At the r2SCAN+U level, Co3Sn(PO4)4 (space group Pm) shows a b-axis electron effective mass of 16 m₀ and a conduction-band effective mass along a of 19 m₀.

At the r2SCAN+U level, Y2VO5 (space group C2/c) shows a stiffness coefficient c46 of 14.0 GPa.

According to r²SCAN, K2ScPaS4 (space group P2/m) has a minimum Sc–S interatomic distance of 2.66 Å, a minimum Pa–S interatomic distance of 2.76 Å and a minimum K–S interatomic distance of 3.11 Å.

At the r²SCAN level, Co8Ir (space group I4/mmm) shows an absorption cross section per unit volume of a small sphere in water from 400 to 700 nm of 13 μm²/μm³ and an absorption cross section per unit volume of a small sphere in water from 700 to 1350 nm of 3.9 μm²/μm³.

At the r2SCAN+rVV10 level, C6H14Bi2I8N2O4S2 (space group P2_1) shows an E_above_hull of 96 meV per atom, a cohesive energy of the solid of 3.71 eV atom⁻¹, a ρ of 3.89 g/cc and a formation energy per atom including spin-orbit coupling of -0.460 eV atom⁻¹.

At the r²SCAN level, Rb2MgHf2O6 (space group R-3) shows a V/N of 16 Å³/atom.

At the r²SCAN level, Mg2Pd2Pt3 (space group C2/m) shows an average Mg Bader charge of 1.62 e, an average Pd Bader charge of -0.46 e and an average Pt Bader charge of -0.78 e.

At the r²SCAN level, Ca2Pd6Sn (space group P-3m1) shows an electric field gradient V_zz at Ca of 0.76 ×10²¹ V/m², an EFG asymmetry parameter η at the Ca site of 0.00, a magnitude of C_Q(Ca) of 0.754 MHz, a highest NQR transition frequency for Ca of 0.162 MHz, an electric field gradient V_zz at Pd of -7.52 ×10²¹ V/m² and an EFG asymmetry parameter η at the Pd site of 0.30.

According to r²SCAN, Ca2Ir2ZnIn3 (space group Cm) has a V/N of 22 Å³/atom.

According to r²SCAN, Sc4Ge2N (space group I4/mmm) has a ΔE_f of -1.2 eV atom⁻¹.

According to r²SCAN, YbRu3B2 (space group P6/mmm) has a product of resistivity and electron mean free path along the least favourable axis of 11.1 ×10⁻¹⁶ Ω m² and a transport spin polarisation of 22 %.

According to r2SCAN+rVV10, BaSrAu2As2 (space group P-3m1) has a bulk elastic modulus of 64 GPa.

At the r²SCAN level, HfCoBN (space group P4/nmm) shows a stiffness coefficient c11 of 415 GPa, a stiffness coefficient c12 of 196 GPa, a stiffness coefficient c13 of 190 GPa, a stiffness coefficient c33 of 516 GPa, a stiffness coefficient c44 of 161 GPa and a stiffness coefficient c66 of 178 GPa.

At the r2SCAN+rVV10 level, Fr3Ag3As2 (space group R-3m) shows an E_above_hull of 0.0 meV per atom, a ρ of 7.05 g/cc and a formation energy per atom including spin-orbit coupling of -0.397 eV atom⁻¹.

At the r2SCAN+rVV10 level, Cs2TlAsCl6 (space group P2_1/c) shows an electric field gradient V_zz at Cs of 1.60 ×10²¹ V/m², an EFG asymmetry parameter η at the Cs site of 0.94, a magnitude of C_Q(Cs) of 0.133 MHz, a highest NQR transition frequency for Cs of 0.026 MHz, an electric field gradient V_zz at Tl of 0.95 ×10²¹ V/m² and an EFG asymmetry parameter η at the Tl site of 0.17.

According to r²SCAN, Cu6AuSi2 (space group C2/m) has a reflectance trough wavelength of 450 nm and a reflectance at the local minimum of the reflection spectrum of 52 %.

According to r²SCAN, Cs3EuF7 (space group Cm) has an electron effective mass m* of 33.00 m₀.

According to r²SCAN, Zr2CrPt9 (space group P4/mmm) has a stiffness coefficient c11 of 331 GPa, a stiffness coefficient c12 of 188 GPa, a stiffness coefficient c13 of 186 GPa, a stiffness coefficient c33 of 333 GPa, a stiffness coefficient c44 of 120 GPa and a stiffness coefficient c66 of 125 GPa.

At the r²SCAN level, Sc2Ni9Cu (space group P4/mmm) shows a magnitude of C_Q(Cu) of 1.22 MHz and a highest NQR transition frequency for Cu of 0.611 MHz.

According to r²SCAN, BaHgPa2O7 (space group I-4m2) has a ΔE_f of -3.1 eV atom⁻¹.

According to r²SCAN, dellaite (Ca6Si3O11(OH)2) has a ΔE_f of -3.0 eV atom⁻¹.

According to r²SCAN, Mg5Ga2Sn2 (space group Cmce) has an interband ε_2 at 3 eV of 12 and an interband ε_2 at 5 eV of 2.9.

At the r2SCAN+rVV10 level, BaYAgTe2S (space group Cmcm) shows a barycentre of the filled part of the Te 5s band referenced to the valence band edge E_v of -10.52 eV, a number of electrons in occupied 5p states per Te atom of 4.9, a barycentre of the filled part of the Te 5p band referenced to the valence band edge E_v of -2.00 eV, a number of electrons in occupied 3p states per S atom of 5.0 and a barycentre of the filled part of the S 3p band referenced to the valence band edge E_v of -2.98 eV.

According to r²SCAN, Ga2AlCrS6 (space group C2/c) has an E_above_hull of 40 meV per atom, a cohesive energy of the solid of 4.00 eV atom⁻¹ and a ρ of 3.61 g/cc.